Simulation summary

Fe on Ni's site in NiAl (Pm-3m) was studied in PBEsol on r²SCAN geometries (remark: not checked against measurements), where its defect formation energy of dissolved Fe, chemical potentials fixed by bulk Fe and bulk Ni equals 0.65 eV.

Within RPBE on r²SCAN geometries, Cu_i in hexagonal ZrB2 (zirconium boride) (P6/mmm) (remark: not checked against measurements; may not be converged with the cell's size; it pushes an atom of B off its site) is found to have a solution energy of Cu relative to bulk Cu of 6.54 eV.

Within HSE06 on r²SCAN geometries, an isolated Cu atom dissolved in a-SiO2 (OH:Si = 1:6) (charge +1, Fermi level at mid-gap, mean over cells' lowest sites) (remark: not checked against measurements; the glass is a bond-switching model) is found to have an insertion energy relative to an isolated Cu atom of -2.13 eV.

Co_i in orthorhombic Mo2C (molybdenum hemicarbide) (Pbcn) was studied in optB86b-vdW on r²SCAN geometries (remark: not checked against measurements), where its solution energy of Co relative to bulk Co equals 3.20 eV.